{"compound": "Ir6BeZnGa4", "space_group": "P4mm", "method": "PBEsol", "density ρ [g/cm³]": 15.83, "decomposition energy ΔEd (compound minus competing phases) [meV/atom]": 14, "N(EF) [per eV per atom]": 0.16}
{"compound": "AuLa2Rb3S4", "space_group": "R-3m, #166", "method": "r2SCAN", "density ρ [g/cm³]": 4.41, "cohesive energy [eV atom⁻¹]": 4.31}
{"compound": "NASICON-type NaSn2P3O12", "space_group": "R-3, #148", "method": "r²SCAN+rVV10", "density ρ [g/cm³]": 3.89, "decomposition energy ΔEd (compound minus competing phases) [meV/atom]": -30, "cohesive energy [eV atom⁻¹]": 5.25}
{"compound": "HfTa2B2C2", "space_group": "R-3m", "method": "r2SCAN", "density ρ [g/cm³]": 13.15, "decomposition energy ΔEd (compound minus competing phases) [meV/atom]": 17, "cohesive energy [eV atom⁻¹]": 7.98, "N(EF) [per eV per atom]": 0.14}
{"compound": "CrTm2O6", "space_group": "C2/c, #15", "method": "r2SCAN", "density ρ [g/cm³]": 7.67, "decomposition energy ΔEd (compound minus competing phases) [meV/atom]": 17}
{"compound": "V2AsSe", "space_group": "P-6m2, #187", "method": "r2SCAN", "density ρ [g/cm³]": 6.05, "decomposition energy ΔEd (compound minus competing phases) [meV/atom]": 64, "cohesive energy [eV atom⁻¹]": 4.48}
{"compound": "Tc9Al8Ge10", "space_group": "Pmm2", "method": "r2SCAN", "density ρ [g/cm³]": 7.92, "decomposition energy ΔEd (compound minus competing phases) [meV/atom]": 22, "cohesive energy [eV atom⁻¹]": 5.00, "N(EF) [per eV per atom]": 0.21}
{"compound": "Co3ZnSn2", "space_group": "P-6m2", "method": "r2SCAN", "density ρ [g/cm³]": 8.15, "cohesive energy [eV atom⁻¹]": 3.65, "N(EF) [per eV per atom]": 0.43}
{"compound": "Al2CaO4", "space_group": "Pmmn, #59", "method": "r2SCAN", "density ρ [g/cm³]": 3.48, "decomposition energy ΔEd (compound minus competing phases) [meV/atom]": 13, "cohesive energy [eV atom⁻¹]": 6.26, "observed": "Al2CaO4 (P21/c): density 2.981 g/cm³ (298 K)"}
{"compound": "layered NbLiO2", "method": "r2SCAN", "density ρ [g/cm³]": 5.75, "decomposition energy ΔEd (compound minus competing phases) [meV/atom]": -117, "cohesive energy [eV atom⁻¹]": 6.02}
{"compound": "CuAuBi3", "space_group": "P21/m", "method": "r²SCAN+rVV10", "density ρ [g/cm³]": 11.86, "decomposition energy ΔEd (compound minus competing phases) [meV/atom]": 140, "cohesive energy [eV atom⁻¹]": 3.00, "N(EF) [per eV per atom]": 0.43}
{"compound": "double perovskite ScSr2SbO6", "space_group": "P21/c, #14", "method": "r2SCAN", "density ρ [g/cm³]": 5.58, "decomposition energy ΔEd (compound minus competing phases) [meV/atom]": -94, "cohesive energy [eV atom⁻¹]": 5.69, "observed": "ScSr2SbO6 (tetragonal): density 5.49 g/cm³"}
{"compound": "Rh48CsTe8", "space_group": "P-42m, #111", "method": "r²SCAN+rVV10", "density ρ [g/cm³]": 10.18, "decomposition energy ΔEd (compound minus competing phases) [meV/atom]": 51, "cohesive energy [eV atom⁻¹]": 5.36, "N(EF) [per eV per atom]": 1.20}
{"compound": "ThMnBi25PbTe7Se11S3", "space_group": "P1, #1", "method": "r²SCAN+rVV10", "density ρ [g/cm³]": 8.08, "decomposition energy ΔEd (compound minus competing phases) [meV/atom]": 53, "cohesive energy [eV atom⁻¹]": 3.10, "N(EF) [per eV per atom]": 0.13}
{"compound": "Nb5Ba5O14", "space_group": "P2/m, #10", "method": "r2SCAN", "density ρ [g/cm³]": 6.63, "decomposition energy ΔEd (compound minus competing phases) [meV/atom]": 69, "cohesive energy [eV atom⁻¹]": 6.39, "N(EF) [per eV per atom]": 0.26}
{"compound": "Ti12Pd9Se8S16", "space_group": "R-3m, #166", "method": "r2SCAN", "density ρ [g/cm³]": 5.36, "decomposition energy ΔEd (compound minus competing phases) [meV/atom]": 68, "cohesive energy [eV atom⁻¹]": 4.69, "N(EF) [per eV per atom]": 0.41}
{"compound": "ThGaY4S4", "space_group": "I4/m, #87", "method": "PBEsol", "density ρ [g/cm³]": 5.99, "decomposition energy ΔEd (compound minus competing phases) [meV/atom]": 28, "N(EF) [per eV per atom]": 0.41}
{"compound": "Hg2Co12Si16O41Cl8", "space_group": "Cm", "method": "r²SCAN+U+rVV10", "density ρ [g/cm³]": 3.87, "decomposition energy ΔEd (compound minus competing phases) [meV/atom]": 36}
{"compound": "orthorhombic MnP", "method": "r2SCAN", "density ρ [g/cm³]": 5.78, "decomposition energy ΔEd (compound minus competing phases) [meV/atom]": -44, "cohesive energy [eV atom⁻¹]": 3.87, "N(EF) [per eV per atom]": 0.47, "observed": "density 5.706 g/cm³ (X-ray)"}
{"compound": "Sn2BaP2", "space_group": "R-3m, #166", "method": "r²SCAN+rVV10", "density ρ [g/cm³]": 5.30, "decomposition energy ΔEd (compound minus competing phases) [meV/atom]": 6, "cohesive energy [eV atom⁻¹]": 3.86}
{"compound": "Lu2O2(CO3)", "space_group": "C2/c", "method": "r2SCAN", "density ρ [g/cm³]": 7.99, "decomposition energy ΔEd (compound minus competing phases) [meV/atom]": -44, "cohesive energy [eV atom⁻¹]": 6.85}
{"compound": "Ru2Bi5O12", "space_group": "C2/m, #12", "method": "r2SCAN", "density ρ [g/cm³]": 8.73, "decomposition energy ΔEd (compound minus competing phases) [meV/atom]": 22, "cohesive energy [eV atom⁻¹]": 4.29}
{"compound": "AgF3", "space_group": "C2/c", "method": "r2SCAN", "density ρ [g/cm³]": 4.80, "decomposition energy ΔEd (compound minus competing phases) [meV/atom]": 7, "cohesive energy [eV atom⁻¹]": 2.53}
{"compound": "Ir2VN", "space_group": "R3m, #160", "method": "r2SCAN", "density ρ [g/cm³]": 16.25, "decomposition energy ΔEd (compound minus competing phases) [meV/atom]": 69, "cohesive energy [eV atom⁻¹]": 6.54, "N(EF) [per eV per atom]": 0.58}
{"compound": "AlMg2CuTe4", "space_group": "I-4, #82", "method": "r²SCAN+rVV10", "density ρ [g/cm³]": 4.48, "decomposition energy ΔEd (compound minus competing phases) [meV/atom]": 20, "cohesive energy [eV atom⁻¹]": 3.38}
{"compound": "Ru2RbO6", "space_group": "P63/mcm, #193", "method": "r2SCAN", "density ρ [g/cm³]": 4.40, "decomposition energy ΔEd (compound minus competing phases) [meV/atom]": 30, "cohesive energy [eV atom⁻¹]": 4.57, "N(EF) [per eV per atom]": 0.18}
{"compound": "TaInBe2N4", "space_group": "I-42m, #121", "method": "r²SCAN+rVV10", "density ρ [g/cm³]": 7.01, "decomposition energy ΔEd (compound minus competing phases) [meV/atom]": 149, "cohesive energy [eV atom⁻¹]": 5.60}
{"compound": "double perovskite MnNiLa2O6", "space_group": "P21/c, #14", "method": "r²SCAN+U", "density ρ [g/cm³]": 6.93, "decomposition energy ΔEd (compound minus competing phases) [meV/atom]": -49}
{"compound": "VZnO3F", "space_group": "C2/m, #12", "method": "r²SCAN+rVV10", "density ρ [g/cm³]": 4.46, "decomposition energy ΔEd (compound minus competing phases) [meV/atom]": 35, "cohesive energy [eV atom⁻¹]": 5.08}
{"compound": "PaLi3Se4", "space_group": "P2/c, #13", "method": "r2SCAN", "density ρ [g/cm³]": 5.30, "decomposition energy ΔEd (compound minus competing phases) [meV/atom]": -46, "cohesive energy [eV atom⁻¹]": 4.17}
{"compound": "SnMg2SiAs4", "space_group": "I-4, #82", "method": "r²SCAN+rVV10", "density ρ [g/cm³]": 4.07, "decomposition energy ΔEd (compound minus competing phases) [meV/atom]": 3, "cohesive energy [eV atom⁻¹]": 3.42}
{"compound": "Al2BeSiO6", "space_group": "Cmcm, #63", "method": "r2SCAN", "density ρ [g/cm³]": 3.64, "decomposition energy ΔEd (compound minus competing phases) [meV/atom]": 42, "cohesive energy [eV atom⁻¹]": 6.40}